Calculated properties

HSE06 hybrid DFT gives ULi2ON2 (P4/mmm) a calculated E_g^dir of 0.70 eV.